When SrSc2IrO6 (Pc, No. 7) is calculated with r²SCAN (remark: the magnetic order is undecided), the net moment is 0.10 μB per atom.

We ran r²SCAN on Ir2MnSi (I4/mmm, No. 139) and found that its net moment is 0.00 μB per atom.

We ran r²SCAN on TlFeO3 (R3m, No. 160) and found that its net moment is 0.00 μB per atom.

We ran r²SCAN+rVV10 on TiRu2P3 (P21/c, No. 14) and found that its net moment is 0.00 μB per atom.

When LiAlCl4 (P21/c, No. 14) is calculated with PBE0, the net moment is 0.00 μB per atom.

We ran r²SCAN on Sc4Ni2In3Si (Pm, No. 6) and found that its net moment is 0.00 μB per atom.

We ran HSE06 on CaRhF6 (R-3) (remark: the magnetic order is undecided) and found that its net moment is 0.12 μB per atom.

We ran r²SCAN+rVV10 on RhO(CO2)2 (P63/mmc, No. 194) (remark: the magnetic order is undecided) and found that its net moment is 0.22 μB per atom.

When Ca2NiMoO6 (Cmc21, No. 36) is calculated with r²SCAN+U, the net moment is 0.00 μB per atom.

When TiCrPt6 (P63/mmc) is calculated with r²SCAN, the net moment is 0.43 μB per atom.

When BiSi2O4 (C2, No. 5) is calculated with r²SCAN+rVV10 (remark: the magnetic order is undecided), the net moment is 0.02 μB per atom.

We ran r²SCAN on Na2Ba2Sr5Si16 (P1, No. 1) and found that its net moment is 0.00 μB per atom.

We ran r²SCAN on Zr2TiO6 (P-1, No. 2) and found that its net moment is 0.00 μB per atom.

When Fe5Co2Al7 (P4/mmm, No. 123) is calculated with r²SCAN, the net moment is 0.00 μB per atom.

We ran r²SCAN+U on FeZrO2(O2) (Pc, No. 7) and found that its net moment is 0.00 μB per atom.

When RuVO4 (Cc, No. 9) is calculated with r²SCAN+U (remark: the magnetic order is undecided), the net moment is 0.00 μB per atom.

We ran r²SCAN on Cr2NiIn (C2/m, No. 12) and found that its net moment is 0.02 μB per atom.

We ran r²SCAN on Ca3MoO5 (P21/c, No. 14) and found that its net moment is 0.00 μB per atom.

When Sc2Au3P4 (C2/m) is calculated with r²SCAN+rVV10, the net moment is 0.00 μB per atom.

When Bi3GaSe6 (C2, No. 5) is calculated with r²SCAN+rVV10, the net moment is 0.00 μB per atom.

When TiV2Co9 (P-3m1, No. 164) is calculated with r²SCAN, the net moment is 0.54 μB per atom.

We ran r²SCAN on Ti3RuGa2Ge3 (P21/c, No. 14) and found that its net moment is 0.00 μB per atom.

When PtRh2Se5 (P21/c) is calculated with r²SCAN+rVV10, the net moment is 0.00 μB per atom.

When LaYTiO5 (P21/c, No. 14) is calculated with r²SCAN+rVV10, the net moment is 0.00 μB per atom.

When Sc6Ir2B (P4/mmm, No. 123) is calculated with r²SCAN, the net moment is 0.03 μB per atom.

When Ni4Bi2S (Cmcm) is calculated with r²SCAN+rVV10 (remark: the magnetic order is undecided), the net moment is 0.00 μB per atom.

When Li2Cu2O3 (P-1) is calculated with r²SCAN, the net moment is 0.00 μB per atom.

We ran r²SCAN+rVV10 on SrAuSb (I41md) and found that its net moment is 0.00 μB per atom.

We ran r²SCAN+rVV10 on Y3BiO6 (R-3, No. 148) and found that its net moment is 0.00 μB per atom.

When Pd3B7O13Br (R3) is calculated with r²SCAN (remark: the magnetic order is undecided), the net moment is 0.12 μB per atom.

We ran r²SCAN+rVV10 on CuBiSb2 (C2/m, No. 12) and found that its net moment is 0.00 μB per atom.

We ran r²SCAN on MgTi3C2N2 (R-3m, No. 166) and found that its net moment is 0.00 μB per atom.